crystal & system & functional & average Zn 2p3/2 screening shift [eV] \\
\hline
spinel ZnSc2S4 & element: Zn & r²SCAN & 1.16 \\